DFT results

crystal	symmetry	functional	remark	top optical phonon [cm⁻¹]
D019 Ti3Ga	P6_3/mmc	PET-OMat-S (machine-learned potential)	without LO-TO splitting	270